Computed values

adsorbate-free β-Ga$_2$O$_3$(010), Hf atom (in Cl3Hf; bonded to 3 Cl, and to 2 O of the surface) of the adsorbed product of the step HfCl4 → HfCl3* + Cl*, surface concentration Γ = 0.73 nm⁻² by HSE06 ΔSCF on r²SCAN+rVV10 geometries (remark: not checked against measurements; the surface is metastable, as it has a lower form; the product may have lower forms; less sure for a transition metal in a compound) → ΔE$_B$(Hf 4f7/2) relative to Hf bound to 4 Cl in HfCl$_4$(g) -1.26 eV